Calculated properties

Q: What does r²SCAN+rVV10 give for YbGeBr$_4$ in P2/m?
A: The mean Bader atomic volume of ytterbium is 16.6 Å3, the mean Bader atomic volume of germanium is 18.0 Å3 and the mean Bader atomic volume of bromine is 36.7 Å3.

Task: estimate the r²SCAN result for Hf$_2$Sn in Cmmm.
Answer: mean Bader atomic volume of hafnium 18.6 Å3 and mean Bader atomic volume of tin 27.4 Å3

Task: estimate the r²SCAN result for PrSi in Pnma.
Answer: mean Bader atomic volume of praseodymium 23.4 Å3 and mean Bader atomic volume of silicon 26.2 Å3

Q: What does r²SCAN give for Pd$_8$Cu$_2$Ge in C2/m?
A: The mean Bader atomic volume of palladium is 15.3 Å3, the mean Bader atomic volume of copper is 11.3 Å3 and the mean Bader atomic volume of germanium is 12.8 Å3.